Task: estimate the HSE06 with spin–orbit coupling result for CB electrons in Ca2O8Zr3 (C2/m).
Answer: S (900 K, doping 1e+18 cm⁻³) -682 μV K⁻¹, S (900 K, doping 1e+19 cm⁻³) -484 μV K⁻¹, S (900 K, doping 1e+20 cm⁻³) -291 μV K⁻¹ and S (900 K, doping 1e+21 cm⁻³) -126 μV K⁻¹

Task: estimate the HSE06 with spin–orbit coupling result for CB electrons in Ba3Bi2O9Te (P-3c1).
Answer: S (300 K, doping 1e+18 cm⁻³) -413 μV K⁻¹, S (300 K, doping 1e+19 cm⁻³) -221 μV K⁻¹, S (300 K, doping 1e+20 cm⁻³) -72 μV K⁻¹ and S (300 K, doping 1e+21 cm⁻³) -22 μV K⁻¹

Task: estimate the r2SCAN meta-GGA result for BNd3O9W (P6_3).
Answer: one-dimensional rms displacement of Nd atoms at 298 K 0.068 Å, one-dimensional rms displacement of W atoms at 298 K 0.059 Å, one-dimensional rms displacement of B atoms at 298 K 0.073 Å and one-dimensional rms displacement of O atoms at 298 K 0.087 Å

Task: estimate the r2SCAN+U and HSE06 result for Sc3MoO6 (R-3).
Answer: ω_LO,max 724 1/cm

Q: What does r2SCAN with spin–orbit coupling give for CB electrons in Ge3SeTe2 (P3m1) (remark: The undoped crystal's own electrons and holes change the coefficient by 10 μV/K or more up to 10¹⁸ per cm³ at 600 K and up to 10¹⁹ at 900 K, and the second set's often at heavier doping and lower temperature too. Those values hang on the gap, and on giving electrons and holes the same relaxation time. r2SCAN usually makes a gap too narrow. HSE06 gives these bands a gap of 0.57 eV)?
A: The S (600 K, doping 1e+18 cm⁻³) is -360 μV K⁻¹, the S (600 K, doping 1e+19 cm⁻³) is -348 μV K⁻¹, the S (600 K, doping 1e+20 cm⁻³) is -186 μV K⁻¹ and the S (600 K, doping 1e+21 cm⁻³) is -115 μV K⁻¹.

Task: estimate the HSE06 with spin–orbit coupling result for p-type carriers in LaO6TaTi (C2).
Answer: S (300 K, doping 1e+18 cm⁻³) 672 μV K⁻¹, S (300 K, doping 1e+19 cm⁻³) 475 μV K⁻¹, S (300 K, doping 1e+20 cm⁻³) 283 μV K⁻¹ and S (300 K, doping 1e+21 cm⁻³) 122 μV K⁻¹

Task: estimate the r2SCAN+rVV10 result for AlInTe2 (I4/mcm).
Answer: formation enthalpy -0.5 eV atom⁻¹

Task: estimate the r2SCAN with spin–orbit coupling result for holes in 1T-ZrTe2 (P-3m1) (remark: The undoped crystal's own electrons and holes change the coefficient by 10 μV/K or more up to 10²⁰ per cm³ at 300 K, up to 10²¹ at 600 K and up to 10²¹ at 900 K, and the second set's often at heavier doping and lower temperature too. Those values, of which some even have their sign reversed, hang on the overlap, and on giving electrons and holes the same relaxation time. r2SCAN can close a real gap. HSE06 gives these bands no gap).
Answer: S (900 K, doping 1e+18 cm⁻³) -35 μV K⁻¹, S (900 K, doping 1e+19 cm⁻³) -34 μV K⁻¹, S (900 K, doping 1e+20 cm⁻³) -31 μV K⁻¹ and S (900 K, doping 1e+21 cm⁻³) 12 μV K⁻¹